At the HSE06 level, monoclinic GeHf3O16Ti4 (P2/c) shows a calculated least direct gap of 4.66 eV.
At the r2SCAN level, monoclinic AlMgN6Sc2Zr2 (C2/m) shows a density of 5.12 g/cm³, an energy above competing phases of 125 meV/atom, a cohesive energy of 6.21 eV/atom and a states at Fermi level of 0.14 per eV per atom.
According to r2SCAN, triclinic CuO8V3 (P-1) has a shear modulus of 38 GPa and a Young's modulus of 94 GPa.
At the r2SCAN level, RbCu2SbSe4 (P3121) shows a calculated band gap of 0.15 eV.